First-principles data

With r²SCAN, we obtain for the O_N defect (next to 6 W) in W2Ta2CN3 (space group P3m1) (1 in 12) a DOS within ~0.4 eV of EF of 0.230 states/eV per atom.
Calculations on a neutral B vacancy in orthorhombic OsB2 (space group Pmmn) (24-atom cell) with WC yield a DOS within ~0.4 eV of EF of 0.189 states/eV per atom.
Calculations on a two-dimensional crystal of MoWTe3S with PBE (remark: doubtful) yield a DOS within ~0.4 eV of EF of 0.261 states/eV per atom.
With revPBE, we obtain for Pt5Ca (space group P6/mmm) a DOS within ~0.4 eV of EF of 0.714 states/eV per atom.
Calculations on the C_N defect in rock-salt TiN (space group Fm-3m) (1 in 16) with PBE yield a DOS within ~0.4 eV of EF of 0.403 states/eV per atom.
Calculations on W substituting for Ta in TaNb2N3 (space group Amm2) (1 in 5) with r²SCAN yield a DOS within ~0.4 eV of EF of 0.083 states/eV per atom.
Calculations on marcasite FeTe2 with rSCAN yield a DOS within ~0.4 eV of EF of 0.120 states/eV per atom.
Calculations on NiPdSi2 (space group P21/m) with PBEsol yield a DOS within ~0.4 eV of EF of 0.320 states/eV per atom.